Simulation summary

compound & symmetry & case & theory & remark & result \\
\hline
non-crystalline InGaZnO$_4$ & - & H atom (of a hydroxyl; nearest O at 0.985 and 1.74 Å; its O has Ga at 1.90 Å (which has 4 O), In at 2.29 Å (5 O)) at interstitial H (charge +1; as a hydroxyl; nearest metals Ga at 2.4 Å, Zn at 2.5 Å, In at 2.7 Å, Ga at 2.8 Å and In at 3.1 Å) & LAK on r²SCAN geometries & such values missed their lab check, which had only other elements; a learned potential made the glass & NQCC C_Q for ²H 0.229 MHz; η$_Q$ 0.10 \\
alpha-quartz SiO$_2$ & P3$_2$21, No. 154 & C–C complex (C$_{O}$–C$_{Si}$), charge -1, spin 1/2, about C1 symmetry, nucleus: C with 1 C at 1.50 Å and 2 Si at 1.85 to 2.08 Å, part of the defect and with the most spin & HSE06 & this charge is never the stable one & isotropic HFCC for ¹³C 99.8 MHz; anisotropic ¹³C HFC A$_{aniso}$ (A∥ = A$_{iso}$ + 2A_aniso) 71.8 MHz; local spin population from Voronoi analysis 0.822 electrons; s contribution to the site's PAW-sphere spin magnetisation 0.028 electrons; spin-up minus spin-down p occupation in the atom's PAW sphere 0.403 electrons \\